Computed values

Compound & Symmetry & Method & Result & experiment \\
\hline
rhombohedral LuYBr₆ & R-3 & HSE06 & computed electronic band gap 4.8 eV & - \\
rhombohedral Al(OH)₃ (aluminum hydroxide) & R3c & r2SCAN+rVV10 & ρ 2.74 g cm⁻³; signed distance to the hull of all other phases (positive above) 26 meV atom⁻¹; cohesive energy 4.66 eV per atom & Al(OH)3 (P21/c): cohesive energy = 716.42 kcal/mol (enthalpy of atomisation at 298.15 K); Al(OH)3 (gibbsite, P21/c): density = 2.35 g/cm³ (specific gravity) \\
monoclinic Hf₃Ta₂V₂O₁₃ & C2/m & PBE & ρ 7.68 g cm⁻³; signed distance to the hull of all other phases (positive above) 107 meV atom⁻¹; cohesive energy 7.19 eV per atom; N(EF) 0.16 per eV per atom & - \\
hexagonal Lu₃Ni₂CuAl₃ & P-62m & r2SCAN & heat of formation -0.6 eV per atom & - \\